Computed values

an O vacancy near the interface of GeO2 on Ge(110), 0.6 Å into the amorphous GeO2 from interface 1, at a site bonded to 2 Ge by TASK (remark: one site in one model; shallow levels aren't counted) => charge state of lowest formation energy over the whole Ge band gap 0.00 e